Computed values

Task: estimate the rVV10 result for triclinic HfSnPtSe5S [P1] (remark: doubtful: the cell and its end members may not have kept one structure).
Answer: energy of mixing from HfSnPtS6 and HfSnPtSe6 in the P312 structure -7.264 meV/atom